Simulation summary

transition-state theory on optB88-vdW//r²SCAN+rVV10 predicts that pivalic acid adsorbed on amorphous SiO2 film surface with an areal OH density of 4.1/nm² (1.45 nm² cell) (remark: not checked against measurements; one patch of a glass that a learned potential made; the slab has a lower form) has an Arrhenius activation energy of molecular desorption at 250 °C of 1.37 eV, a log10 of the rate coefficient for molecular desorption in s⁻¹ at 150 °C of 2.3, a log10 of the rate coefficient for molecular desorption in s⁻¹ at 250 °C of 5.4, a log10 of the rate coefficient for molecular desorption in s⁻¹ at 350 °C of 7.6 and a log10 of the rate coefficient for molecular desorption in s⁻¹ at 450 °C of 9.1. transition-state theory on HSE06-D3(BJ)//r²SCAN+rVV10 predicts that MoCl5 adsorbed on a full inhibitor layer of benzoic acid (bound by PhCOOH + NH2* → C7H5O2* + NH3; 4.3 per nm²), less one molecule per cell, on amorphous Si3N4 with 4.3 NH2 and 4.3 NH per nm² (1.16 nm² cell) (remark: not checked against measurements; its electronic state is in doubt; one patch of a glass that a learned potential made; the slab has a lower form; with estimated vibrations) has an Arrhenius activation energy of molecular desorption at 400 °C of 0.52 eV, a log10 of the rate coefficient for molecular desorption in s⁻¹ at 250 °C of 11.5 and a log10 of the rate coefficient for molecular desorption in s⁻¹ at 400 °C of 12.7.